Calculated properties

[PBEsol] cubic zirconium mononitride: mass density = 7.41 g cm⁻³, density of states at the Fermi energy = 0.33 per eV per atom; vs experiment: density = 7.32 g/cm³ (theoretical density)
[r2SCAN] tetragonal LaZrSb [P4/nmm, tetragonal]: mass density = 6.85 g cm⁻³, energy above the convex hull of competing phases = 54 meV atom⁻¹, cohesion energy = 5.02 eV/atom, density of states at the Fermi energy = 0.54 per eV per atom
[r2SCAN] monoclinic PbGe3S4 [Pm, monoclinic]: mass density = 4.99 g cm⁻³, energy above the convex hull of competing phases = 76 meV atom⁻¹, cohesion energy = 3.62 eV/atom
[r2SCAN+rVV10] orthorhombic LaSi3N5 [P212121, orthorhombic]: mass density = 4.59 g cm⁻³, energy above the convex hull of competing phases = -14 meV atom⁻¹, cohesion energy = 6.28 eV/atom
[r2SCAN] orthorhombic ZnAlON [Pca21, orthorhombic]: mass density = 4.61 g cm⁻³, energy above the convex hull of competing phases = 9 meV atom⁻¹, cohesion energy = 4.86 eV/atom
[r2SCAN+rVV10] Ca2CdSe3 [C2/c]: mass density = 4.80 g cm⁻³, energy above the convex hull of competing phases = 44 meV atom⁻¹, cohesion energy = 4.07 eV/atom
[r2SCAN] hexagonal Y2TcAl3 [P63/mmc, hexagonal]: mass density = 5.05 g cm⁻³, energy above the convex hull of competing phases = -43 meV atom⁻¹, cohesion energy = 4.77 eV/atom, density of states at the Fermi energy = 0.49 per eV per atom
[r2SCAN] hexagonal Nb5Ge3B [P63/mcm, hexagonal]: mass density = 8.33 g cm⁻³, energy above the convex hull of competing phases = -9 meV atom⁻¹, cohesion energy = 6.19 eV/atom, density of states at the Fermi energy = 0.49 per eV per atom
[r2SCAN] triclinic Sr5CuNb36O96 [P1, triclinic]: mass density = 4.97 g cm⁻³, energy above the convex hull of competing phases = 20 meV atom⁻¹, cohesion energy = 6.67 eV/atom
[r2SCAN+rVV10] orthorhombic Na5YO4 [Immm, orthorhombic]: mass density = 3.16 g cm⁻³, energy above the convex hull of competing phases = 59 meV atom⁻¹, cohesion energy = 4.15 eV/atom
[rev-vdW-DF2] cubic PbSi15F64 [P-43m, cubic]: mass density = 2.36 g cm⁻³, energy above the convex hull of competing phases = 14 meV atom⁻¹
[r2SCAN+rVV10] La10Sn3Bi3 [P-62m]: mass density = 7.20 g cm⁻³, energy above the convex hull of competing phases = 6 meV atom⁻¹, cohesion energy = 4.70 eV/atom, density of states at the Fermi energy = 0.61 per eV per atom